With r2SCAN, we obtain for Pbca-phase ZrO$_2$:Sc (Sc on 6.25% of cation sites) with compensating vacancies on 1.56% and further uncompensated vacancies on 3.12% of O sites (cell and ions relaxed to zero stress, single Zr$_{30}$Sc$_2$O$_{61}$ SQS cell) (remark: not checked against measurements) a smallest pseudocubic lattice constant of 5.046 Å, a middle pseudocubic lattice parameter of 5.089 Å and a largest pseudocubic lattice parameter of 5.255 Å.

With transition-state theory on ωB97M-V//r2SCAN+rVV10, we obtain for the reaction O-VO(OiPr)2* → O-VHO(OiPr)* + Me2C=O (β-hydride elimination; following O-H* + VO(OiPr)3 → O-VO(OiPr)2* + iPrOH; the grafted V is bonded to one O of the surface) on alpha-cristobalite SiO$_2$ (101) surface, single silanol coverage 4.9 /nm² (1.63 nm² surface cell) (remark: not checked against measurements; the products lie above the transition state) a log₁₀ of the first-order rate constant for barrier crossing at 100 °C, in s⁻¹ of -10.7, a log₁₀ of the first-order rate constant for barrier crossing at 200 °C, in s⁻¹ of -5.7, a log₁₀ of the first-order rate constant for barrier crossing at 300 °C, in s⁻¹ of -2.4 and a log₁₀ of the first-order rate constant for barrier crossing at 400 °C, in s⁻¹ of -0.1.

With r2SCAN, we obtain for wurtzite AlN with Sr on 25% of the cation sites and Ge on 25% of the cation sites (stress-free, one quasi-random Al24Sr12Ge12N48 cell, single domain) (remark: the same calculation in r2SCAN+rVV10 missed its lab check) a piezoelectric charge coefficient (d33) of 3.8 pm/V, a piezoelectric charge coefficient (d31) of -1.9 pm/V, a piezoelectric charge coefficient (d15) of -3.2 pm/V and a d$_{33}$,f of a substrate-clamped film along the c axis of 2.52 pm/V.

With optB86b-vdW, we obtain for a HfSSe (Se-Hf-S from the bottom) on HfSe$_2$ bilayer in AbC BcA stacking (stacking sequence read from the bottom up, capital letters denote anions, lattice-matched by strain) (remark: not checked against measurements) a Δφ (electrostatic potential in vacuum, above minus below) of 27.9 mV, a rigid-layer shear mode frequency of 9.2 cm^-1 and an interlayer breathing mode frequency in the rigid-layer approximation of 27.3 cm^-1.